crystal; symmetry; functional; E_f [eV per atom]; experiment
BaRb₂P₂O₇; R32, rhombohedral; r2SCAN; -2.65; -
RuTaS₄; Pmn2₁, orthorhombic; r2SCAN+rVV10; -0.89; -
Np₃LaCs₂O₁₂; R-3m, rhombohedral; r2SCAN; -2.94; -
Ti2Co3Ga2; R-3m; r2SCAN; -0.35; -
ordered In₀.₅Al₀.₅F₂; P4/mmm, tetragonal; r2SCAN; -3.16; -
terlinguaite (Hg₂OCl); -; r2SCAN; -0.55; -
IrBiCa₂O₈; Cmmm, orthorhombic; r2SCAN; -1.59; -
ZnFeSc₂; P4/mmm, tetragonal; r2SCAN; -0.18; -
ordered Cs₀.₂K₀.₈I; Immm, orthorhombic; r2SCAN+rVV10; -1.69; -
dinickel boride; Fddd, orthorhombic; r2SCAN; -0.26; Ni2B (tetragonal, I4/mcm): formation enthalpy -0.22 eV/atom (298 K)
InCrHf₂; P4/mmm, tetragonal; r2SCAN; -0.06; -
V2SnC MAX phase; P63/mmc; r2SCAN; -0.39; -
Ga₂CuLiS₄; I-4, tetragonal; r2SCAN; -0.95; -
VThO₄Cl; C2/m, monoclinic; r2SCAN; -3.13; -
TlCm₅Se₈; I-4, tetragonal; r2SCAN+rVV10; -1.88; -
Y2Rh3PdIn2; P3m1; r2SCAN; -0.74; -